| Crystal | Symmetry | Functional | Result | observed |
|---|---|---|---|---|
| ZrZnCu₂S₄ | #121 | r²SCAN | energy separation ΔE to the next valence band 0.00 eV | - |
| Pt₅MgSb | #123 | r²SCAN | unscreened Drude plasma frequency ħω_p 4.51 eV; lowest plasmon excitation energy 20.42 eV; Q_LSP (−ε′/ε″) at 633 nm 0.19; solar-weighted absorptance of an optically thick sample 35 %; visible light transmittance of a 10 nm film 13 %; spectral extent of optical hyperbolicity 0.00 eV | - |
| Sr2SnIrO6 | P21/c | r²SCAN | elastic tensor component C46 -1.9 GPa | - |
| Rb₅IBr₄ | #71 | r2SCAN+rVV10 | conduction-band effective mass 0.38 m0 | - |
| CrY₆O₁₂ | #148 | r²SCAN | number of electrons in occupied 4d states per Y atom 1.2; occupied Y 4d band centre relative to the VBM -2.24 eV; number of electrons in occupied 3d states per Cr atom 3.9; occupied Cr 3d band centre relative to the VBM -4.03 eV; number of electrons in occupied 2p states per O atom 4.9; occupied O 2p band centre relative to the VBM -1.77 eV | - |
| Hf₆O | #148 | r²SCAN | cell volume per atom 19.4 Å3/atom | - |
| PuNpSc₂O₈ | #65 | r2SCAN+U | cell volume per atom 13.3 Å3/atom | - |
| VInTe₂O₈ | #14 | r2SCAN+rVV10 | rigidity modulus 32.9 GPa; Young's modulus 81.1 GPa; Poisson ratio (ν) 0.23; ρ 5.48 g/cm3; bulk modulus −V(∂P/∂V) 47.3 GPa; universal anisotropy factor AU 0.61 | density 5.391 g/cm³ (X-ray density) |